hybrid DFT (HSE06) predicts that ThCr2Si2-type SrCo2Si2 [I4/mmm] has a calculated band gap of 0.00 eV. HSEsol+SOC predicts that tetragonal Ta2Pd [P4/nmm] (strained +1.5% in shear between [001] and [100]) has a calculated band gap of 0.00 eV.